First-principles data

With GGA-PBEsol, we obtain for a neutral Geᵢ center in BaAuGe (P6₃/mmc) (24-atom cell, from the pure elements) (remark: doubtful) a formation energy of 0.1 eV. With r²SCAN, we obtain for La₃RuTe(010) (C2/m) (6.5 Å film) a work function φ of 2.7 eV.